Relaxed structures from a DFT study of interstitial Mg at the threading mixed (a+c) dislocation in AlN (P63mc)

They can include metastable forms and reference structures, such as a clean host or a free molecule. Learned potentials proposed many of the starting structures, and made any amorphous part.

The defect in the dipole's cell (Al336MgN336, charge -1, net moment 1 μB), relaxed in r2SCAN:
673
Lattice="18.421 -18.8895 1.8583 18.7425 18.8895 -2.6399 0 0 9.9566" pbc="T T T"
N 21.324 8.982 -1.512
N 22.916 11.653 -1.52
Al 27.485 7.23 -1.409
N 16.753 11.733 -1.405
N 19.865 11.694 -1.381
Al 25.943 9.851 -1.26
Al 13.526 9.913 -1.152
N 18.603 14.418 -1.151
N 21.627 14.374 -1.23
Al 26.063 4.574 -1.065
Al 24.435 7.205 -1.083
N 15.6 14.485 -1.13
Al 15.116 7.198 -0.996
Al 22.884 9.87 -0.983
Al 24.479 12.52 -0.995
Al 23.023 4.525 -0.864
Al 18.261 7.215 -0.877
Al 21.367 7.203 -0.908
Al 16.672 9.917 -0.905
Al 19.8 9.894 -0.863
N 20.445 17.106 -0.908
Al 27.878 2.013 -0.817
Al 16.825 4.518 -0.806
Al 19.946 4.522 -0.783
Al 21.434 12.571 -0.781
Al 15.204 12.676 -0.824
N 17.377 17.171 -0.846
Al 24.807 1.865 -0.728
Al 18.34 12.605 -0.727
Al 34.53 1.028 -0.564
Al 31.39 1.224 -0.642
Al 18.655 1.826 -0.603
Al 21.735 1.827 -0.643
Al 20.158 15.291 -0.5
Al 17.124 15.343 -0.442
N 31.874 4.681 -0.282
Al 28.293 -3.33 -0.197
Al 18.957 18.022 -0.192
Al 9.445 0.459 -0.066
Al 33.406 3.703 -0.064
N 7.093 4.41 -0.013
Al 6.567 0.784 0.074
Al 3.517 0.874 0.099
Al 13.17 -3.681 0.234
N 28.978 4.637 0.326
N 8.82 7.077 0.281
Al 5.432 3.539 0.401
N 10.379 9.851 0.402
N 10.372 4.265 0.475
N 27.437 7.247 0.471
N 8.735 -4.671 0.649
Al 8.62 3.434 0.604
N 11.96 7.101 0.646
N 25.902 9.879 0.625
Al 11.766 -6.378 0.714
Al 30.55 3.872 0.745
Al 7.183 6.2 0.691
N 7.185 -7.281 0.806
Al 30.51 -6.218 0.763
N 26.048 4.556 0.816
N 24.413 7.21 0.804
N 13.56 9.862 0.766
Al 29.015 6.393 0.891
N 15.137 7.169 0.918
N 22.859 9.888 0.909
N 24.427 12.561 0.892
Al 10.256 -9.028 0.983
N 31.033 -4.417 0.974
Al 10.284 -3.873 1.015
N 13.669 4.409 0.957
N 23.029 4.514 1.028
Al 10.355 6.12 1.033
N 18.27 7.208 1.027
N 21.364 7.203 0.987
Al 27.473 9 1.047
N 16.679 9.919 1.006
N 19.791 9.905 1.037
N 32.736 -1.545 1.086
N 27.922 1.943 1.072
N 16.846 4.492 1.102
N 19.96 4.51 1.116
N 21.396 12.6 1.116
N 15.188 12.661 1.086
Al 8.753 -6.419 1.217
N 5.857 -4.58 1.194
N 24.828 1.839 1.17
Al 11.933 8.959 1.181
N 18.317 12.625 1.179
N 29.554 -0.573 1.29
N 34.525 1.056 1.338
N 31.412 1.364 1.254
N 12.491 1.617 1.323
N 15.587 1.768 1.3
N 18.674 1.806 1.298
N 21.754 1.811 1.256
Al 25.982 6.34 1.301
Al 32.538 -3.411 1.377
N 23.532 -0.887 1.434
N 26.575 -0.795 1.381
Al 27.621 3.734 1.369
Al 13.553 6.256 1.414
Al 24.414 8.981 1.38
Al 13.605 11.663 1.409
N 20.085 15.331 1.396
N 7.812 -1.97 1.514
N 17.403 -0.911 1.543
N 20.47 -0.898 1.484
Al 12.147 3.446 1.534
Al 22.925 6.308 1.538
Al 15.1 8.989 1.482
N 17.02 15.374 1.455
N 25.303 -3.589 1.643
N 28.3 -3.409 1.643
N 4.762 -1.834 1.641
N 11.312 -1.332 1.631
N 14.331 -0.99 1.625
Al 24.6 3.64 1.61
Al 16.717 6.308 1.601
Al 19.837 6.314 1.634
Al 18.233 9.012 1.609
Al 21.34 8.989 1.571
Al 22.928 11.649 1.57
N 22.324 -14.389 1.723
N 19.212 -14.334 1.75
N 19.189 -3.608 1.715
N 22.249 -3.611 1.659
Al 34.33 -0.772 1.746
Al 15.309 3.587 1.708
Al 21.534 3.616 1.727
Al 16.721 11.726 1.669
Al 19.852 11.686 1.699
N 18.903 18.064 1.704
N 20.9 -6.32 1.833
N 24.013 -6.331 1.837
Al 7.411 -3.751 1.752
N 16.144 -3.63 1.846
Al 31.317 -0.564 1.805
N 9.415 0.49 1.796
Al 26.431 1.012 1.808
Al 18.438 3.617 1.761
N 33.382 3.779 1.807
N 16.15 -14.272 1.912
N 20.921 -11.69 1.869
N 24.066 -11.745 1.917
N 19.41 -8.997 1.943
N 22.523 -9.03 1.902
N 17.818 -6.309 1.941
Al 20.251 0.913 1.937
Al 23.335 0.925 1.878
Al 29.552 1.315 1.868
Al 18.526 14.395 1.929
Al 21.592 14.357 1.857
Al 15.378 14.479 1.917
Al 18.867 -17.964 2.004
N 17.826 -11.649 1.979
N 25.665 -9.049 2.01
N 27.169 -6.305 1.971
Al 4.442 -3.642 2.022
Al 28.194 -1.629 2.022
N 6.574 0.822 1.963
Al 14.112 0.84 2.001
N 3.533 0.902 1.997
Al 17.173 0.904 1.971
N 16.331 -8.982 2.127
N 13.141 -3.757 2.099
Al 22.043 -1.796 2.116
Al 25.121 -1.761 2.07
Al 33.03 1.993 2.069
Al 20.735 -15.293 2.239
N 14.765 -6.343 2.179
Al 18.976 -1.798 2.173
Al 11.172 0.527 2.178
Al 17.333 17.137 2.229
Al 20.405 17.082 2.168
Al 17.669 -15.247 2.331
N 14.764 -11.609 2.257
Al 20.75 -4.509 2.328
Al 23.822 -4.505 2.304
Al 26.932 -4.432 2.314
Al 15.921 -1.821 2.267
Al 9.488 -1.478 2.342
Al 6.367 -1.013 2.303
N 5.454 3.572 2.308
Al 22.464 -12.619 2.424
Al 22.467 -7.22 2.444
Al 17.704 -4.507 2.429
Al 12.887 -1.969 2.394
Al 3.281 -0.919 2.383
Al 19.366 -12.581 2.461
Al 20.964 -9.907 2.496
Al 24.081 -9.938 2.526
N 13.261 -8.977 2.452
Al 19.377 -7.205 2.5
Al 25.599 -7.209 2.516
N 8.638 3.443 2.497
N 30.418 3.728 2.512
Al 17.886 -9.884 2.616
N 30.428 -6.437 2.624
N 11.713 -6.346 2.592
Al 14.702 -4.554 2.646
N 7.205 6.213 2.6
Al 16.31 -12.54 2.656
N 11.723 -11.602 2.674
Al 27.219 -9.975 2.71
Al 16.329 -7.207 2.684
Al 8.199 1.601 2.661
Al 5.123 1.746 2.68
Al 2.046 1.805 2.701
Al 28.73 -7.215 2.816
N 10.152 -3.66 2.785
Al 31.961 4.608 2.83
N 28.953 6.361 2.77
Al 14.833 -9.86 2.884
N 10.205 -9 2.864
Al 30.667 -4.491 2.892
N 27.425 8.976 2.93
Al 13.291 -7.215 3.012
N 10.408 6.119 2.957
Al 13.293 -12.486 3.053
N 8.696 -6.363 3.096
Al 11.705 -4.561 3.111
Al 7.093 4.373 3.052
N 11.957 8.952 3.105
N 27.522 3.666 3.236
N 25.928 6.31 3.188
Al 11.785 -9.862 3.272
N 32.335 -3.419 3.258
N 13.58 6.244 3.325
Al 8.785 7.07 3.349
N 24.377 8.965 3.268
N 13.57 11.748 3.299
N 12.133 3.452 3.427
Al 29.088 4.612 3.445
N 22.886 6.285 3.432
N 15.105 9.01 3.394
Al 10.266 -7.255 3.46
N 24.538 3.602 3.501
N 16.712 6.301 3.506
N 19.813 6.3 3.534
N 18.228 9.018 3.512
N 21.321 8.984 3.467
Al 10.32 9.848 3.503
N 22.912 11.655 3.459
N 7.304 -3.662 3.616
N 34.267 -0.761 3.628
N 15.289 3.566 3.615
N 21.487 3.588 3.625
Al 10.408 4.296 3.56
Al 27.485 7.229 3.57
N 19.854 11.699 3.599
N 16.725 11.761 3.581
N 31.309 -0.589 3.681
N 26.389 0.969 3.709
N 18.405 3.593 3.664
Al 11.94 7.125 3.706
Al 25.942 9.85 3.719
N 21.609 14.376 3.748
Al 8.852 -4.629 3.77
N 20.207 0.881 3.837
N 23.287 0.892 3.779
N 29.515 1.27 3.757
Al 13.502 9.928 3.848
N 18.554 14.423 3.824
N 15.407 14.557 3.838
N 18.879 -17.937 3.905
Al 7.23 -7.264 3.906
N 4.365 -3.593 3.912
N 28.171 -1.665 3.92
N 14.086 0.803 3.896
N 17.137 0.87 3.869
N 33.016 2.031 3.95
Al 26.063 4.572 3.913
Al 24.434 7.205 3.896
N 21.999 -1.827 4.016
N 25.081 -1.792 3.975
Al 13.644 4.459 4.019
Al 15.111 7.202 3.987
Al 22.883 9.871 3.995
Al 24.477 12.52 3.983
N 20.75 -15.267 4.141
N 18.931 -1.832 4.071
Al 32.664 -1.704 4.143
N 11.152 0.555 4.051
Al 23.024 4.524 4.114
Al 18.257 7.22 4.102
Al 21.366 7.204 4.07
Al 16.661 9.932 4.071
Al 19.796 9.897 4.115
N 20.436 17.108 4.067
N 17.365 17.182 4.128
N 17.671 -15.219 4.224
N 20.708 -4.536 4.225
N 23.781 -4.534 4.207
N 26.841 -4.499 4.212
N 15.877 -1.862 4.162
N 9.431 -1.373 4.241
N 6.308 -0.956 4.205
Al 24.812 1.858 4.25
Al 27.882 2.007 4.162
Al 16.824 4.519 4.174
Al 19.945 4.524 4.195
Al 21.429 12.571 4.198
Al 15.164 12.706 4.158
N 22.472 -12.6 4.326
N 22.441 -7.235 4.347
Al 5.863 -4.6 4.295
N 17.655 -4.539 4.321
N 12.867 -2.025 4.271
N 3.224 -0.87 4.281
Al 31.39 1.2 4.328
Al 21.737 1.826 4.335
Al 18.329 12.609 4.259
N 19.362 -12.563 4.356
N 20.951 -9.904 4.395
N 24.081 -9.94 4.432
N 19.343 -7.217 4.394
N 25.574 -7.239 4.427
Al 29.554 -0.553 4.395
Al 34.495 0.983 4.399
Al 12.493 1.687 4.394
Al 15.572 1.801 4.376
Al 18.655 1.826 4.376
N 16.293 -12.517 4.542
N 17.86 -9.879 4.507
N 14.636 -4.592 4.528
Al 23.523 -0.87 4.513
Al 26.579 -0.789 4.463
Al 20.136 15.293 4.473
Al 17.063 15.355 4.51
Al 17.388 -17.028 4.631
N 27.229 -10.001 4.63
N 16.28 -7.222 4.571
N 29.884 -4.538 4.616
Al 28.322 -3.465 4.634
Al 7.754 -2.043 4.615
Al 17.39 -0.887 4.623
Al 20.456 -0.881 4.563
N 8.149 1.668 4.551
N 2.001 1.848 4.599
N 5.083 1.795 4.578
N 28.669 -7.28 4.705
Al 22.235 -3.595 4.739
Al 25.298 -3.566 4.726
Al 4.725 -1.864 4.72
Al 11.284 -1.209 4.729
Al 14.319 -0.946 4.703
N 31.876 4.671 4.696
Al 19.245 -14.371 4.834
Al 22.343 -14.418 4.798
N 14.792 -9.866 4.769
Al 19.179 -3.592 4.798
Al 18.954 18.023 4.787
N 13.249 -12.499 4.929
Al 20.935 -11.703 4.949
N 13.23 -7.244 4.895
Al 20.892 -6.307 4.912
Al 23.987 -6.313 4.91
Al 16.145 -3.605 4.934
Al 9.443 0.46 4.913
Al 33.407 3.688 4.912
Al 16.206 -14.315 5.003
Al 24.059 -11.754 4.987
Al 19.421 -8.995 5.025
Al 22.517 -9.024 4.977
Al 17.823 -6.297 5.025
Al 27.099 -6.266 5.033
N 11.617 -4.641 4.977
N 7.095 4.416 4.968
Al 17.86 -11.664 5.066
Al 25.642 -9.042 5.074
Al 6.564 0.785 5.053
Al 3.511 0.874 5.078
N 11.737 -9.884 5.153
Al 16.358 -8.982 5.217
Al 30.247 -6.342 5.235
Al 13.169 -3.682 5.212
N 10.206 -7.287 5.338
Al 14.786 -6.324 5.274
N 28.987 4.63 5.306
N 8.826 7.098 5.268
Al 14.82 -11.633 5.352
Al 5.432 3.541 5.38
N 27.44 7.243 5.449
N 10.384 9.918 5.419
Al 13.305 -8.992 5.547
N 10.374 4.273 5.456
N 8.732 -4.672 5.628
Al 8.621 3.44 5.585
N 11.961 7.123 5.623
N 25.903 9.877 5.603
Al 11.765 -6.379 5.693
Al 30.558 3.85 5.725
Al 7.187 6.21 5.673
Al 11.783 -11.633 5.773
N 7.182 -7.281 5.785
N 26.048 4.557 5.794
N 24.414 7.209 5.782
N 13.518 9.966 5.757
N 13.668 4.418 5.936
Al 29.018 6.387 5.867
N 15.123 7.199 5.896
N 22.859 9.886 5.887
N 24.429 12.559 5.87
Al 10.255 -9.029 5.962
Al 10.282 -3.876 5.993
N 32.731 -1.514 6.048
N 23.028 4.514 6.006
Al 10.359 6.133 6.012
N 18.266 7.214 6.004
N 21.362 7.203 5.965
Al 27.475 8.997 6.025
N 16.673 9.933 5.976
N 19.789 9.904 6.014
N 24.827 1.84 6.146
N 27.921 1.946 6.05
N 16.842 4.501 6.08
N 19.958 4.512 6.094
N 21.399 12.598 6.095
N 15.186 12.719 6.069
Al 8.752 -6.42 6.196
N 5.851 -4.58 6.173
N 31.403 1.388 6.223
N 21.752 1.812 6.234
Al 11.929 8.989 6.164
N 18.32 12.626 6.162
N 29.549 -0.555 6.277
N 34.519 1.075 6.3
N 12.491 1.62 6.301
N 15.587 1.771 6.279
N 18.673 1.809 6.277
Al 27.621 3.736 6.345
Al 25.982 6.34 6.28
Al 13.5 11.837 6.332
N 23.531 -0.884 6.41
N 26.571 -0.795 6.351
Al 13.55 6.268 6.394
Al 24.415 8.98 6.359
N 20.122 15.335 6.367
N 17.128 15.396 6.402
N 17.342 -16.991 6.525
Al 30.024 -4.15 6.484
N 28.299 -3.393 6.532
N 7.81 -1.97 6.492
N 17.403 -0.91 6.522
N 20.47 -0.897 6.462
Al 12.147 3.45 6.511
Al 22.924 6.308 6.516
Al 15.079 9.035 6.452
Al 21.339 8.988 6.549
Al 22.93 11.647 6.548
N 22.253 -3.609 6.638
N 25.32 -3.576 6.63
Al 32.449 -3.279 6.626
N 4.758 -1.833 6.618
N 11.312 -1.329 6.61
N 14.331 -0.989 6.604
Al 24.599 3.641 6.587
Al 16.709 6.321 6.577
Al 19.834 6.316 6.612
Al 18.226 9.017 6.586
Al 16.71 11.73 6.644
N 22.323 -14.388 6.702
N 19.207 -14.34 6.728
Al 7.407 -3.751 6.729
N 19.191 -3.608 6.694
Al 34.331 -0.747 6.708
Al 15.307 3.591 6.687
Al 18.435 3.621 6.738
Al 21.532 3.618 6.705
Al 19.854 11.682 6.678
N 18.933 18.073 6.683
N 20.921 -11.691 6.848
N 20.901 -6.319 6.813
N 24.013 -6.326 6.817
N 16.145 -3.63 6.825
Al 31.313 -0.55 6.78
N 9.414 0.492 6.774
Al 26.428 1.015 6.78
N 33.381 3.784 6.786
Al 21.614 14.355 6.834
N 16.147 -14.278 6.888
N 24.068 -11.741 6.896
N 19.411 -8.997 6.922
N 22.524 -9.028 6.881
N 17.818 -6.309 6.919
N 27.151 -6.257 6.945
N 6.573 0.823 6.942
Al 17.173 0.905 6.949
Al 20.25 0.914 6.915
Al 23.334 0.928 6.855
Al 29.552 1.332 6.851
Al 18.584 14.398 6.904
Al 15.567 14.503 6.941
Al 18.854 -17.972 6.983
N 17.825 -11.651 6.957
N 25.67 -9.035 6.986
Al 4.434 -3.642 6.999
Al 28.181 -1.601 6.978
Al 14.113 0.842 6.979
N 3.531 0.903 6.975
N 16.331 -8.983 7.106
N 13.142 -3.756 7.077
Al 22.042 -1.793 7.094
Al 25.116 -1.75 7.051
Al 33.029 2 7.051
Al 20.425 17.082 7.147
Al 20.733 -15.295 7.217
N 14.764 -11.612 7.236
N 14.765 -6.343 7.157
N 30.32 -6.086 7.221
Al 15.921 -1.821 7.245
Al 18.976 -1.797 7.151
Al 11.172 0.529 7.156
Al 17.372 17.149 7.202
Al 17.662 -15.259 7.306
Al 20.752 -4.508 7.306
Al 23.83 -4.5 7.28
Al 26.936 -4.409 7.306
Al 9.488 -1.477 7.319
Al 6.365 -1.012 7.281
N 5.456 3.576 7.286
Al 19.365 -12.584 7.439
Al 22.465 -12.618 7.402
N 13.262 -8.979 7.43
Al 22.47 -7.218 7.424
Al 17.705 -4.507 7.408
Al 12.887 -1.968 7.372
Al 3.278 -0.918 7.36
Al 20.965 -9.907 7.474
Al 24.086 -9.931 7.503
Al 19.378 -7.205 7.478
Al 25.61 -7.196 7.498
N 8.64 3.446 7.477
N 30.418 3.73 7.496
Al 16.31 -12.545 7.634
Al 17.886 -9.886 7.594
N 11.714 -6.347 7.57
Al 14.703 -4.554 7.624
Al 8.199 1.603 7.639
N 7.215 6.227 7.58
N 11.725 -11.605 7.652
Al 27.227 -9.941 7.704
Al 16.329 -7.208 7.662
Al 5.123 1.748 7.658
Al 2.045 1.807 7.678
N 28.954 6.363 7.748
N 10.206 -9.002 7.842
Al 28.792 -7.066 7.752
N 10.155 -3.66 7.761
Al 31.959 4.613 7.808
Al 14.833 -9.862 7.862
N 10.413 6.128 7.933
N 27.426 8.977 7.908
Al 13.294 -12.493 8.029
Al 13.291 -7.216 7.991
Al 7.097 4.381 8.03
N 8.697 -6.364 8.074
Al 11.707 -4.561 8.088
N 11.978 8.958 8.078
N 27.521 3.67 8.212
N 25.928 6.311 8.166
N 24.378 8.965 8.247
Al 11.787 -9.864 8.25
N 13.582 6.246 8.304
Al 8.799 7.093 8.324
N 13.611 11.744 8.271
Al 10.267 -7.257 8.438
N 12.133 3.454 8.404
Al 29.085 4.616 8.422
N 22.886 6.286 8.41
N 15.123 9.002 8.358
N 32.685 -3.212 8.461
N 24.536 3.606 8.478
Al 10.407 4.3 8.535
N 16.715 6.298 8.481
N 19.815 6.297 8.512
N 18.236 9.009 8.489
Al 10.381 9.926 8.451
N 7.31 -3.663 8.593
N 34.354 -0.674 8.599
N 15.289 3.567 8.593
N 18.405 3.593 8.641
N 21.487 3.588 8.604
Al 8.856 -4.63 8.746
N 31.335 -0.563 8.662
N 26.381 0.985 8.681
N 29.519 1.285 8.741
Al 11.942 7.13 8.685
N 17.137 0.87 8.847
N 20.206 0.881 8.815
N 23.285 0.893 8.757
N 18.875 -17.935 8.884
Al 7.233 -7.266 8.883
N 4.378 -3.594 8.887
N 28.139 -1.608 8.877
N 14.086 0.804 8.874
N 33.025 2.045 8.938
Mg 30.919 -3.929 8.982
N 18.932 -1.833 9.049
N 22 -1.827 8.994
N 25.08 -1.783 8.956
N 11.153 0.556 9.029
Al 13.644 4.46 8.997
N 20.751 -15.266 9.119
N 15.878 -1.862 9.14
N 17.671 -15.215 9.199
N 20.715 -4.536 9.203
N 23.799 -4.532 9.18
N 26.907 -4.458 9.21
N 12.868 -2.025 9.249
Al 32.796 -1.531 9.165
N 9.434 -1.374 9.218
N 6.313 -0.956 9.182
N 19.364 -12.561 9.334
N 22.476 -12.596 9.304
N 22.458 -7.23 9.327
Al 5.872 -4.602 9.272
N 17.657 -4.538 9.299
N 3.236 -0.868 9.258
N 20.957 -9.901 9.373
N 24.095 -9.929 9.41
N 19.349 -7.216 9.373
N 25.628 -7.216 9.412
Al 26.562 -0.758 9.449
Al 29.557 -0.539 9.367
Al 12.493 1.688 9.372
Al 15.572 1.801 9.354
N 16.294 -12.516 9.52
N 17.863 -9.878 9.485
N 16.283 -7.221 9.549
N 14.637 -4.592 9.506
Al 20.456 -0.882 9.542
Al 23.52 -0.868 9.494
N 8.151 1.668 9.529
Al 17.386 -17.022 9.605
N 27.262 -9.951 9.615
Al 7.758 -2.045 9.593
Al 17.39 -0.888 9.601
N 5.087 1.794 9.556
N 2.01 1.852 9.576
N 14.793 -9.864 9.747
N 28.885 -7.084 9.709
Al 22.244 -3.596 9.716
Al 25.309 -3.558 9.708
Al 4.733 -1.865 9.697
Al 11.285 -1.209 9.706
Al 14.32 -0.946 9.681
Al 19.245 -14.369 9.81
Al 22.344 -14.415 9.776
Al 19.183 -3.593 9.775
N 13.25 -12.496 9.907
Al 20.937 -11.701 9.927
N 13.231 -7.243 9.873
Al 20.9 -6.307 9.889
Al 24.012 -6.309 9.888
Al 16.147 -3.605 9.912
Al 16.207 -14.313 9.981
Al 17.862 -11.663 10.044
Al 24.064 -11.747 9.965
Al 19.424 -8.994 10.003
Al 22.524 -9.021 9.955
Al 17.827 -6.297 10.003
Al 27.179 -6.239 10.023
N 11.618 -4.64 9.955
N 11.738 -9.883 10.131
Al 25.657 -9.026 10.058
Al 16.36 -8.981 10.195
Al 14.82 -11.631 10.329
N 10.207 -7.287 10.316
Al 14.788 -6.324 10.252
Al 13.306 -8.991 10.525
Al 11.783 -11.631 10.751
N 17.364 -16.968 11.504
